alpha-CF4 in C2/c, at 3 GPa | HSE06+D3 | calculated energy band gap: 12.45 eV